compound & space group & method & V/N [A^3/atom] \\
\hline
NaBiS2 & R-3m & r2SCAN+D4 & 30.1 \\